Calculated properties

Cr6N (P-31m, No. 162) | PBEsol | near-Fermi-level density of states (DOS, window half-width ≈ 0.2 eV) 1.131 states/eV per atom
Hf4ZnO2S (P-6m2, No. 187) | r²SCAN+rVV10 | near-Fermi-level density of states (DOS, window half-width ≈ 0.2 eV) 0.608 states/eV per atom
WP2 (Cmc21), +2% biaxial strain in the (100) plane | HSE06 | near-Fermi-level density of states (DOS, window half-width ≈ 0.2 eV) 0.130 states/eV per atom | strain energy 16.42 meV per atom | average in-plane normal stress (+ tensile, − compressive) 8.837 GPa
1T-silicon ditelluride, +1.2% biaxial strain in the (0001) plane | M06-SX | near-Fermi-level density of states (DOS, window half-width ≈ 0.2 eV) 0.271 states/eV per atom | mean Fermi velocity ⟨vF⟩ 6.348 10⁵ m/s
VPd5Zn (P4/mmm, No. 123) | r²SCAN | near-Fermi-level density of states (DOS, window half-width ≈ 0.2 eV) 0.361 states/eV per atom
infinite-layer SrCuO2 (P4/mmm, No. 123) | HSEsol+SOC | near-Fermi-level density of states (DOS, window half-width ≈ 0.2 eV) 0.138 states/eV per atom
VNb2W3 (P4/mmm) | PBEsol | near-Fermi-level density of states (DOS, window half-width ≈ 0.2 eV) 0.706 states/eV per atom
MoSbBi (I4/mmm, No. 139), at 2 GPa | LDA (remark: doubtful) | near-Fermi-level density of states (DOS, window half-width ≈ 0.2 eV) 0.550 states/eV per atom
RuRh2 (Immm, No. 71) | WC | near-Fermi-level density of states (DOS, window half-width ≈ 0.2 eV) 0.949 states/eV per atom | mean Fermi velocity ⟨vF⟩ 4.948 10⁵ m/s
Ir2RhPt (Pmm2, No. 25) | r²SCAN | near-Fermi-level density of states (DOS, window half-width ≈ 0.2 eV) 1.029 states/eV per atom | mean Fermi velocity ⟨vF⟩ 4.638 10⁵ m/s | direction-averaged Drude plasma frequency 7.827 eV | directionally averaged resistivity–mean free path product 5.086 10⁻¹⁶ Ω m²
Y2RuCoZn (Imm2) | TM | near-Fermi-level density of states (DOS, window half-width ≈ 0.2 eV) 0.782 states/eV per atom
Ru3CuAl2 (P4/mmm, No. 123) | r²SCAN | near-Fermi-level density of states (DOS, window half-width ≈ 0.2 eV) 1.070 states/eV per atom | direction-averaged Drude plasma frequency 6.119 eV | basal-plane Drude plasma energy ħω_p 6.658 eV | ħω_p,c 4.865 eV | directionally averaged resistivity–mean free path product 6.096 10⁻¹⁶ Ω m² | ρ0λ within the basal plane 5.281 10⁻¹⁶ Ω m²
TiAs (P63/mmc), at 5 GPa | r²SCAN | near-Fermi-level density of states (DOS, window half-width ≈ 0.2 eV) 0.424 states/eV per atom
Sr2Pt2In (Immm, No. 71) | OFR2 | near-Fermi-level density of states (DOS, window half-width ≈ 0.2 eV) 0.549 states/eV per atom
ZrPdNiAl (F-43m, No. 216) | r²SCAN | near-Fermi-level density of states (DOS, window half-width ≈ 0.2 eV) 0.709 states/eV per atom | mean Fermi velocity ⟨vF⟩ 3.828 10⁵ m/s
Cd4SnSe5 (I4/mmm, No. 139), on the lattice of Cd4SnS5 | r²SCAN+SOC | near-Fermi-level density of states (DOS, window half-width ≈ 0.2 eV) 0.139 states/eV per atom
Ba2CoAgC (P4/mmm, No. 123), at 6 GPa | BLYP | near-Fermi-level density of states (DOS, window half-width ≈ 0.2 eV) 0.581 states/eV per atom
ZrZnGa (F-43m, No. 216) | PBEsol | near-Fermi-level density of states (DOS, window half-width ≈ 0.2 eV) 0.530 states/eV per atom | mean Fermi velocity ⟨vF⟩ 4.868 10⁵ m/s | modulus of rigidity (Hill average) 47.11 GPa | Hill Young's modulus EH 123.1 GPa | elastic stiffness constant C11 163.7 GPa | elastic stiffness constant C12 77.11 GPa
PtCoNi2Si2 (P4mm, No. 99) | optB88-vdW | near-Fermi-level density of states (DOS, window half-width ≈ 0.2 eV) 0.553 states/eV per atom
Ta7Ir (Pm-3, No. 200) | LAK | near-Fermi-level density of states (DOS, window half-width ≈ 0.2 eV) 0.753 states/eV per atom
B2 ruthenium aluminide (Pm-3m, No. 221) | r²SCAN-L | near-Fermi-level density of states (DOS, window half-width ≈ 0.2 eV) 0.812 states/eV per atom | mean Fermi velocity ⟨vF⟩ 5.437 10⁵ m/s
Ta3Au (P4/mmm, No. 123) | LDA | near-Fermi-level density of states (DOS, window half-width ≈ 0.2 eV) 0.871 states/eV per atom | mean Fermi velocity ⟨vF⟩ 3.998 10⁵ m/s
NiCu2Al (P4/mmm, No. 123) | vdW-DF3-opt1 | near-Fermi-level density of states (DOS, window half-width ≈ 0.2 eV) 0.463 states/eV per atom | mean Fermi velocity ⟨vF⟩ 5.484 10⁵ m/s
SrRhGe2Si (I4mm, No. 107) | HSEsol | near-Fermi-level density of states (DOS, window half-width ≈ 0.2 eV) 0.296 states/eV per atom
Pb2GeSn (Pmm2), at 4.5 GPa | r²SCAN+rVV10+SOC | near-Fermi-level density of states (DOS, window half-width ≈ 0.2 eV) 0.142 states/eV per atom
Fe2CoMn3 (P2/m, No. 10) | HSE06 (remark: not the ground state; doubtful) | near-Fermi-level density of states (DOS, window half-width ≈ 0.2 eV) 0.754 states/eV per atom
WTiSi2 (Imm2, No. 44) | rMS-RPBEl | near-Fermi-level density of states (DOS, window half-width ≈ 0.2 eV) 0.344 states/eV per atom | mean Fermi velocity ⟨vF⟩ 5.453 10⁵ m/s
ZnTl2 (I4/mcm, No. 140), on the lattice of ZnIn2 | HSE12s+SOC | near-Fermi-level density of states (DOS, window half-width ≈ 0.2 eV) 0.336 states/eV per atom
tin sesquisulfide (Sn2S3) (C2/m, No. 12) | rVV10 (remark: doubtful: it relaxed to a cell whose proportions differ from the given one's by over 8%) | near-Fermi-level density of states (DOS, window half-width ≈ 0.2 eV) 0.337 states/eV per atom
WTi3N4 (Cmm2) | HSE06 | near-Fermi-level density of states (DOS, window half-width ≈ 0.2 eV) 0.118 states/eV per atom
EuMn2P2 (P-3m1, No. 164) | MVS | near-Fermi-level density of states (DOS, window half-width ≈ 0.2 eV) 0.816 states/eV per atom | spin polarisation in the vicinity of the Fermi level 18.00 % | highest spin magnetic moment among all atomic sites 6.429 μ_B
RuPt (R-3m) | r²SCAN | near-Fermi-level density of states (DOS, window half-width ≈ 0.2 eV) 0.910 states/eV per atom | mean Fermi velocity ⟨vF⟩ 5.614 10⁵ m/s